First-principles data

We ran r2SCAN+U on CaV4O8 in C2/m and found that its current spin polarisation P is 100 %. We ran r2SCAN meta-GGA on Ag2MnSbS4 in Pmn21 and found that its current spin polarisation P is 98 %.